Calculated properties

r2SCAN+D3(BJ) predicts that orthorhombic Y5ScRh3Pd3 (space group Imm2) has a density of states within about 0.4 eV of the Fermi level of 0.511 states/eV per atom.

DFT (r2SCAN) predicts that monoclinic Sc2IrNi2Pt (space group C2/m) has a density of states within about 0.4 eV of the Fermi level of 0.838 states/eV per atom, a shear modulus (Hill average) of 75.00 GPa, a Young's modulus (Hill average) of 198.5 GPa, a Poisson's ratio (Hill average) of 0.324, a longitudinal speed of sound in a polycrystal of 5.139 km/s and a transverse speed of sound in a polycrystal of 2.625 km/s.

r2SCAN+SOC predicts that Zr8C5N3 (space group R-3m) has a density of states within about 0.4 eV of the Fermi level of 0.219 states/eV per atom.

DFT (LDA) gives Al-site Ge (site 2 of 3) in trigonal In3Al3P5Sb (space group P3m1) (1 in 12) a density of states within about 0.4 eV of the Fermi level of 0.098 states/eV per atom.

hybrid DFT (HSE06) gives TaNb2WC3 (space group R3m) a density of states within about 0.4 eV of the Fermi level of 0.349 states/eV per atom.

DFT (PBEsol) predicts that trigonal InAl5P4Sb2 (space group P3m1) has a density of states within about 0.4 eV of the Fermi level of 0.113 states/eV per atom.

DFT (PBEsol) predicts that Ca substituting for Mg in Mg2In3MnS8 (space group R-3m) (1 in 4) has a density of states within about 0.4 eV of the Fermi level of 0.220 states/eV per atom, a spin polarisation near the Fermi level of 17.37 %, a net spin moment of the cell of 7.995 μB and a largest spin moment on one atom of 4.030 μB.

mBEEF gives neutral Ru on the Pt site in tetragonal CaRuPtSi2 (space group I-4m2) (25-atom cell) a density of states within about 0.4 eV of the Fermi level of 0.363 states/eV per atom.

mTASK predicts that a neutral Au monovacancy in tetragonal Ta3Nb2Au (space group P4/mmm) (24-atom cell) has a density of states within about 0.4 eV of the Fermi level of 0.865 states/eV per atom.

hybrid DFT (HSE06) predicts that Sc-site Zr in trigonal YScCu2Ga2 (space group P-3m1) (1 in 6) has a density of states within about 0.4 eV of the Fermi level of 0.398 states/eV per atom.

hybrid DFT (HSE06) predicts that a neutral Al monovacancy (site 1 of 3) in tetragonal Y2Pt3AuAl4 (space group P-4m2) (30-atom cell) has a density of states within about 0.4 eV of the Fermi level of 0.461 states/eV per atom.

DFT (r2SCAN) predicts that Sb-site Ge (5-fold site) in orthorhombic Ca2Rh4InSb3 (space group C222) (1 in 9) has a density of states within about 0.4 eV of the Fermi level of 0.546 states/eV per atom.